Computed values

According to PBEsol+D3(BJ), a C_{N} center in trigonal NOP (P32) (11.1% C) has a net spin moment of the cell of 1 μB and a largest spin moment on one atom of 0.691 μB.

At the GAM level, a S_{O} center (site 3 of 4) in triclinic H2Na2Ni3O10P2 (P-1) (1 in 20) shows a net spin moment of the cell of 12 μB and a largest spin moment on one atom of 1.572 μB.

At the SCAN+rVV10 level, a C_{S} center in tetragonal GeS2 (P42/nmc) (1 in 16) shows a net spin moment of the cell of 2 μB and a largest spin moment on one atom of 0.868 μB.

At the r2SCAN+D3(BJ)-ATM level, P substituting for S (next to 2 Ac, 3 Na and 1 Y) in Na2AcYS4 (P2/m) (1 in 16) shows a net spin moment of the cell of 1 μB.